First-principles data

r²SCAN gives Zr35N36 [P-6m2] a B0 of 251 GPa.

r²SCAN gives Pd₅Ti₂ [C2/c] a B0 of 174 GPa.

r²SCAN gives Ba₂₄O₃₂RuThZr₂ [P4/mmm] a B0 of 74 GPa.

r2SCAN+rVV10 gives NiTe₃ [P2/m] a B0 of 50 GPa.

GGA-PBEsol predicts that O₆Sn₃W [C2/c] has a B0 of 27 GPa.

r2SCAN+U gives Ba2NiPtO6 [P31m] a B0 of 82 GPa.

r2SCAN+rVV10 predicts that BiInTa₈ [I4mm] has a B0 of 133 GPa.

r²SCAN gives C₂GdO₄Ti₄ [P2/m] a B0 of 187 GPa.